[DFT (r2SCAN)] Mg4IrZn (I4/mcm, No. 140): absorption of a small sphere in water (400 to 700 nm) = 23 μm²/μm³, absorption of a small sphere in water (700 to 1350 nm) = 4.5 μm²/μm³